Calculated properties

Calculations on Mn2Fe3Si in P6_3/mmc (partner: Zn(0001)) with DFT (r2SCAN) yield a work of adhesion W_ad on Zn(0001) (r2SCAN) of 3.60 J/m2.
Calculations on Ti3P-type Ta3Si (partner: Zn(0001)) with DFT (r2SCAN) yield a work of adhesion W_ad on Zn(0001) (r2SCAN) of 2.36 J/m2, a ratio of work of adhesion to work of cohesion for the interface with Zn(0001) (DFT-r2SCAN) of 3.03 and an interfacial energy with Zn(0001) (r2SCAN) of 0.46 J/m2.